F on O's site in amorphous In-Ga-Zn oxide (In:Ga:Zn = 1:3:2), at an O site originally bonded to Ga at 1.87 Å, Ga at 1.87 Å, Ga at 1.88 Å, Fermi level at the conduction band minimum, against ½F2 and ½O2; HSE06 (remark: a learned potential made the glass; not checked against measurements; one site in one model); E^f (q = +1): 0.21 eV